Simulation summary

We ran PBEsol on MgAg2SiO4 (I-4) and found that its computed bandgap energy is 0.57 eV.

When Sc3LiNa2S6 (P2/m) is calculated with HSE06, the computed bandgap energy is 0.97 eV.

We ran PBE on TaWTiC3 (P3m1) (-1.5% biaxial strain in the (0001) plane) and found that its computed bandgap energy is 0.00 eV.

When ordered Al0.5Ga0.5N (P3m1) is calculated with HSE06@PBE, the computed bandgap energy is 4.21 eV.

We ran SCAN on Al3NSb2 (P3m1) and found that its computed bandgap energy is 0.00 eV.

We ran PBE on NbNiS4 (P-6m2) (+2.4% biaxial strain in the (0001) plane, other dimensions held) and found that its computed bandgap energy is 0.00 eV.

When cubic perovskite calcium zirconium oxide (started as Cmmm) is calculated with GW (G0W0@PBE), the computed bandgap energy is 4.76 eV.

When Al2GaYN4 (P3m1) (-1% uniaxial strain along [0001]) is calculated with revPBE, the computed bandgap energy is 2.11 eV.

We ran optB88-vdW on ordered Sc0.5Ga0.5N (P3m1) and found that its computed bandgap energy is 1.99 eV.

We ran PBE on In6P5As (C222) (-1.6% biaxial strain in the (001) plane) and found that its computed bandgap energy is 0.29 eV.

We ran PBE+D3 on AuHO (Aem2) and found that its computed bandgap energy is 0.22 eV.

We ran PBE on Pt2SSe2Te (Pm) (-3.6% biaxial strain in the (100) plane) and found that its computed bandgap energy is 0.00 eV.

When GaZnHgSb2 (P2/m) is calculated with PBE, the computed bandgap energy is 0.00 eV.

When Sr2CoWS6 (Fm-3m) (at 2 GPa) is calculated with PBE, the computed bandgap energy is 0.00 eV.

We ran PBE on Ga2AgCo (Amm2) and found that its computed bandgap energy is 0.00 eV.

We ran WC on ordered Ga0.75Al0.25P (P3m1) (-2% uniaxial strain along [0001]) and found that its computed bandgap energy is 1.32 eV.

We ran GW (G0W0@PBE) on hexagonal lithium antimonide and found that its computed bandgap energy is 1.10 eV. In the lab, Li3Sb (P63/mmc) shows a band gap of 1.0 eV (hexagonal, n-type).

We ran HSE06@PBE on Hf2ZnO5 (Cmcm) and found that its computed bandgap energy is 5.81 eV.

We ran PW91 on BiScO3 (P4mm) and found that its computed bandgap energy is 1.26 eV.

We ran HSE06@PBE on Mg4SSeTe2 (P-42m) (-1% biaxial strain in the (001) plane) and found that its computed bandgap energy is 2.47 eV.

When CoSe (Cmcm) (-2% biaxial strain in the (001) plane) is calculated with PBE, the computed bandgap energy is 0.00 eV.

We ran HSE06@PBE on Zr2SrBaO6 (P4/mmm) (+1.5% biaxial strain in the (001) plane) and found that its computed bandgap energy is 5.01 eV.

When SnAgF6 (P-1) is calculated with WC (remark: doubtful: it relaxed to a cell whose proportions differ from the given one's by over 8%), the computed bandgap energy is 0.00 eV.

We ran PBE0@PBE on SnSiO4 (R-3m) and found that its computed bandgap energy is 4.27 eV.